DFT results

Crystal & System & Method & Remark & Defect density required to reduce the lattice thermal conductivity by 10% at 300 K [cm⁻³] & Defect density required to reduce the lattice thermal conductivity by 50% at 300 K [cm⁻³] \\
\hline
zinc-blende silicon carbide & Cr substituting for C ($\mathrm{Cr_{C}}$), charge +1, 3 unpaired electrons, Cr relaxed off the site, like an interstitial beside a vacancy, no free-carrier scattering & HSE06 (partly with r²SCAN force constants) + T-matrix and Boltzmann transport & the same calculation in r2SCAN missed its lab check on dopants that give free carriers; the defect's scattering is probably a little low; leaves out scattering by the defect's spin or reorientation; may not be converged in the phonon mesh & 1.9e+18 & 3.3e+19 \\